When LaAsTe (space group Pnma) is calculated with r²SCAN + SOC (remark: The undoped crystal's own electrons and holes change the coefficient by 10 μV/K or more up to 10¹⁸ per cm³ at 300 K, up to 10¹⁹ at 600 K and up to 10²⁰ at 900 K, and the second set's often at heavier doping and lower temperature too. Those values hang on the gap, and on giving electrons and holes the same relaxation time. r2SCAN usually makes a gap too narrow. HSE06 gives these bands a gap of 0.39 eV), the undoped conductivity over relaxation time (300 K) is 0.043 ×10¹⁸ per Ω m s, the undoped conductivity over relaxation time (600 K) is 0.79 ×10¹⁸ per Ω m s and the undoped conductivity over relaxation time (900 K) is 2.6 ×10¹⁸ per Ω m s.
When Sr₃Al₂TiO₉ (space group P-3m1) is calculated with DFT (r2SCAN) (remark: without LO-TO splitting), the highest zone-center phonon is 759 cm⁻¹.
When CIPS (CuInP₂S₆) is calculated with r²SCAN+rVV10 and r²SCAN, the strongest infrared line is 574 cm-1, the strongest infrared line's intensity is 471 km/mol, the total infrared intensity is 2805 km/mol and the highest polar longitudinal frequency is 598 cm-1.
We ran DFT (r2SCAN) on SrCaLaBiO6 (space group Pc) (at 300 K) and found that its lattice thermal conductivity is 2.4 W/(m K), its isotopically pure lattice thermal conductivity is 2.4 W/(m K), its lattice thermal conductivity in 100 nm grains is 1.7 W/(m K), its lattice thermal diffusivity is 1.0 mm²/s, its isochoric heat capacity is 2.32 MJ/(m³ K) and its heat capacity weighted anharmonic linewidth percent of frequency is 3.5.
We ran r²SCAN + SOC on Nd2O2Te (space group I4/mmm) and found that its undoped carriers of each sign (900 K) is 4e+15 per cm³.
We ran r²SCAN+U on PdCr₂O₆ (space group Pnnm) and found that its rms displacement at 298 K (Pd, a) is 0.057 Å, its rms displacement at 298 K (Pd, b) is 0.045 Å, its rms displacement at 298 K (Pd, c) is 0.050 Å, its rms displacement at 298 K (Cr, a) is 0.060 Å, its rms displacement at 298 K (Cr, b) is 0.053 Å and its rms displacement at 298 K (Cr, c) is 0.054 Å.
When BiMg₂AlO₆ (space group R3) is calculated with DFT (r2SCAN) (remark: signs depend on the cell's orientation), the ions' part of the Pockels coefficient (r13) is 3.42 pm/V, the ions' part of the Pockels coefficient (r22) is 0.01 pm/V, the ions' part of the Pockels coefficient (r11) is -0.09 pm/V, the ions' part of the Pockels coefficient (r51) is 0.25 pm/V, the ions' part of the Pockels coefficient (r33) is 2.11 pm/V and the ions' part of the Pockels coefficient (r41) is 0.03 pm/V.
When In₈SbAs₇ (space group F-43m) (temp. 300 K) is calculated with r²SCAN+rVV10, the frequency below which heat is carried (50%) is 29 cm-1 and the frequency below which heat is carried (90%) is 76 cm-1.